First-principles data

ZrSnS₂Se₂ in Cm, No. 8
functional: r2SCAN+D3(BJ)
atomic volume: 24.7 Å³/atom

TaNbSe₂S₂ in Pm, No. 6, periodic 2/2 multilayer
functional: rMS-RPBEl
average DOS within approximately ±0.4 eV of the Fermi level: 0.482 states/eV per atom

ScNiZn in Imma, No. 74
functional: MACE-MPA-0 (machine-learned potential)
elastic-constant Debye temperature TD: 350.3 K

D019 Ti₃Sn
functional: MACE-MPA-0 (machine-learned potential)
atomic volume: 17.9 Å³/atom

Ir2Si in Pnma
functional: r2SCAN
E_form: -0.49 eV/atom

TaAu3Zn2 in P4/mmm
functional: r2SCAN
average DOS within approximately ±0.4 eV of the Fermi level: 0.363 states/eV per atom

SrCo₂Ga in Pmmn, No. 59
functional: PBEsol
E_form: -0.10 eV/atom

BaSr₂CaIr₄ in Pm, No. 6, periodic 1/1 multilayer
functional: PET-OMAD-S (machine-learned potential)
E_form: -0.16 eV/atom

C14 Nb₂Co₃Si
functional: PBEsol
average DOS within approximately ±0.4 eV of the Fermi level: 1.131 states/eV per atom

Pb₃SnSeSTe₂ in Pm, No. 6, periodic 2/2 multilayer
functional: PBEsol
absorption edge at α = 10 μm⁻¹: 0.985 eV
optical reflectivity at a wavelength of 589 nm: 67.17 %
refractive index at a wavelength of 589 nm: 5.940
absorption index k at 589 nm: 4.919
refractive index at a wavelength of 193 nm: 1.175
absorption index k at 193 nm: 1.708

Co₄Ni₄N in I4/mmm, No. 139, periodic 1/1 multilayer
functional: HSE06
average DOS within approximately ±0.4 eV of the Fermi level: 0.359 states/eV per atom
near-EF spin polarization: -37.13 %
highest spin magnetic moment among all atomic sites: 1.975 Bohr magnetons

MoWB2O8 in P-4, 1 + 1 superlattice
functional: PBEsol+DMFT
largest screened d-shell local moment in the paramagnetic phase: 1.728 Bohr magnetons
max. d-shell μ_inst: 2.118 Bohr magnetons

Fe₂PtPdSi₂ in P4mm, No. 99
functional: WC
magnetic moment per atom: 0.58 Bohr magnetons per atom

K2FeRuO6 in R-3m, 2 + 2 superlattice
functional: r2SCAN
E_form: -1.39 eV/atom

CsRbMg2Sb2 in P4mm
functional: PET-OMAD-S (machine-learned potential)
atomic volume: 34.2 Å³/atom

Cu₂InAlS₂TeSe in P1, No. 1, periodic 1/1 multilayer
functional: PET-MAD-S 1.6 (machine-learned potential)
polycrystalline shear modulus in the Voigt-Reuss-Hill approximation: 25.31 GPa
Hill-averaged Young's modulus: 66.98 GPa
max. Γ phonon freq. (computed cell): 404.5 cm^-1
ν_VRH: 0.323
isotropic aggregate VP: 4.420 km s⁻¹
transverse sound velocity vt of the polycrystalline aggregate: 2.259 km s⁻¹

Co₂Ni₃Pt₃Al₄ in Pm, No. 6, periodic 1/1 multilayer
functional: PBEsol
Ni–neighbour distance averaged over the 12 closest atoms: 2.593 angstrom
Pt–neighbour distance averaged over the 12 closest atoms: 2.663 angstrom

CrCoGe in P6₃/mmc, No. 194
functional: PBEsol
E_form: -0.13 eV/atom

CaMgSbI, sheet, two layers, turned 180°, I over I
functional: rVV10
EA: 3.75 eV

SnMoO₄ in I4₁md, No. 109
functional: revTPSS
remark: doubtful: it includes the strain energy of another functional's geometry
E_form: -1.72 eV/atom

HfTiZnN in P2/c, No. 13, periodic 2/2 multilayer
functional: r2SCAN
Ti–neighbour distance averaged over the 3 closest atoms: 2.110 angstrom
Hf–neighbour distance averaged over the 3 closest atoms: 2.207 angstrom

CrFeCoRu in I-4m2, No. 119, periodic 1/1 multilayer
functional: r2SCAN
remark: doubtful
atomic volume: 12.6 Å³/atom

Ni₂GaSiGe₂ in P1, No. 1
functional: PBEsol
atomic volume: 13.9 Å³/atom

Cs₂PdBi₂ in Cmcm, No. 63
functional: PBEsol
atomic volume: 39.6 Å³/atom

MoWB₄ in R3m, No. 160, periodic 1/1 multilayer
functional: PBEsol
average DOS within approximately ±0.4 eV of the Fermi level: 0.285 states/eV per atom

GdLuO₃ in P3m1, No. 156, periodic 1/1 multilayer
functional: r2SCAN
E_form: -3.77 eV/atom

Ti2Fe4AlGa in P4/mmm, 1 + 1 superlattice
functional: PBEsol
average DOS within approximately ±0.4 eV of the Fermi level: 1.109 states/eV per atom
near-EF spin polarization: -32.45 %
highest spin magnetic moment among all atomic sites: 0.355 Bohr magnetons

HfPdRuCu in P4/mmm, 1 + 1 superlattice
functional: PET-OMAD-S (machine-learned potential)
C44: 102.0 GPa
ν_VRH: 0.297
isotropic aggregate VP: 4.835 km s⁻¹
transverse sound velocity vt of the polycrystalline aggregate: 2.599 km s⁻¹
elastic-constant Debye temperature TD: 353.2 K

NbMoAs₂ in Pc, No. 7, periodic 2/2 multilayer
functional: r2SCAN
average DOS within approximately ±0.4 eV of the Fermi level: 0.494 states/eV per atom
polycrystalline shear modulus in the Voigt-Reuss-Hill approximation: 102.2 GPa
Hill-averaged Young's modulus: 258.4 GPa
ν_VRH: 0.265
isotropic aggregate VP: 6.183 km s⁻¹
transverse sound velocity vt of the polycrystalline aggregate: 3.498 km s⁻¹

ZrPt₂Ga in P6₃/mmc, No. 194
functional: LDA
atomic volume: 16.6 Å³/atom

K₂AlRhSeS₃ in Cm, No. 8, periodic 2/2 multilayer
functional: r2SCAN
E_form: -1.14 eV/atom

Mn₂FeNi in Cmmm, No. 65
functional: MEAM (force field)
polycrystalline shear modulus in the Voigt-Reuss-Hill approximation: 53.51 GPa
Hill-averaged Young's modulus: 144.0 GPa
ν_VRH: 0.345
isotropic aggregate VP: 5.385 km s⁻¹
transverse sound velocity vt of the polycrystalline aggregate: 2.617 km s⁻¹
elastic-constant Debye temperature TD: 383.2 K